Simulation summary

DFT (r2SCAN) run on NpAg3S4 (No. 13) finished: states at Fermi level with spin-orbit coupling = 0.46 per eV per atom
DFT (r2SCAN) run on CaAu2Si2 (P4/nmm) finished: states at Fermi level with spin-orbit coupling = 0.34 per eV per atom
DFT (r2SCAN) run on Zr2TiIr3 (Immm) finished: states at Fermi level with spin-orbit coupling = 0.33 per eV per atom, cohesive energy with spin-orbit coupling = 6.82 eV/atom
r2SCAN+rVV10 run on In3Ga2Bi4 (C2/m) finished: states at Fermi level with spin-orbit coupling = 0.45 per eV per atom
DFT (r2SCAN) run on MnNb2Ta (No. 123) finished: states at Fermi level with spin-orbit coupling = 1.06 per eV per atom, cohesive energy with spin-orbit coupling = 5.81 eV/atom
DFT (r2SCAN) run on PtCoFe2 (No. 123) finished: states at Fermi level with spin-orbit coupling = 0.47 per eV per atom, cohesive energy with spin-orbit coupling = 4.96 eV/atom
DFT (r2SCAN) run on Hf3NbZn2 (P4/mmm) finished: states at Fermi level with spin-orbit coupling = 0.92 per eV per atom, cohesive energy with spin-orbit coupling = 4.70 eV/atom
DFT (r2SCAN) run on GaIrMnNb (No. 216) finished: states at Fermi level with spin-orbit coupling = 0.55 per eV per atom
DFT (r2SCAN) run on Ga12Ir6Ba (No. 166) finished: states at Fermi level with spin-orbit coupling = 0.28 per eV per atom
DFT (r2SCAN) run on SnPd2La (No. 62) finished: states at Fermi level with spin-orbit coupling = 0.31 per eV per atom
DFT (r2SCAN) run on Mo5NbTa4 (No. 123) finished: states at Fermi level with spin-orbit coupling = 0.57 per eV per atom
DFT (r2SCAN) run on AuIrSb4 (No. 14) finished: states at Fermi level with spin-orbit coupling = 0.15 per eV per atom
DFT (r2SCAN) run on Rh2NbTa5 (No. 115) finished: states at Fermi level with spin-orbit coupling = 0.41 per eV per atom, cohesive energy with spin-orbit coupling = 7.16 eV/atom
DFT (r2SCAN) run on Zr3HfC3N (No. 160) finished: states at Fermi level with spin-orbit coupling = 0.14 per eV per atom, cohesive energy with spin-orbit coupling = 7.60 eV/atom
r2SCAN+rVV10 run on PaCs2I8 (No. 12) finished: states at Fermi level with spin-orbit coupling = 0.17 per eV per atom
r2SCAN+U+rVV10 run on MnNa2RbI6 (No. 1) finished: states at Fermi level with spin-orbit coupling = 0.12 per eV per atom